Calculated properties

| Formula | Space group | Method | Remark | E_mix (ref. TiAl3 and WAl3, both I4/mmm) [meV per atom] |
|---|---|---|---|---|
| intermetallic TiW2Al9 | Fmmm | r²SCAN+SOC | doubtful: it includes the strain energy of another functional's geometry | -42.14 |